Compound  Space group  Functional  Excitonic binding energy E_B from the Mott–Wannier model [eV]  Wannier exciton Bohr radius a_X [angstrom]
Ga2GeS  I-42d  the Wannier-Mott model (on r2SCAN's masses and permittivity)  0.008  80.6